hybrid DFT (HSE06) predicts that YAlO3 perovskite has a magnetic moment of 0.00 Bohr magnetons per atom.